Simulation summary

1. rock-salt strontium monosulfide: DD-r2SCANH theoretical minimum vertical band gap 4.691 eV; vs lab value: smallest direct gap 4.83 eV (NaCl structure, 2 K, at X)